Computed values

GaIrSe3 in Pnma; DFT-r2SCAN; me* 1.00 m_0
ordered K0.5Li0.5MnSi2O6 in C2/m; r2SCAN+U; me* 21.00 m_0
Rb2BiCo3F12 in C2/m; r2SCAN+U; me* 12.00 m_0
NaIO3 in Pnma; DFT-r2SCAN; me* 1.30 m_0
BiB3S6 in P1; DFT-r2SCAN; me* 0.86 m_0
C40H24N6O8Zn2 in P-1; r2SCAN+rVV10; me* 6.80 m_0
ordered Mg0.5Cd0.5Te in I-42d; r2SCAN+rVV10; me* 0.17 m_0
Li3VO4·8H2O in P1; r2SCAN+rVV10; me* 24.00 m_0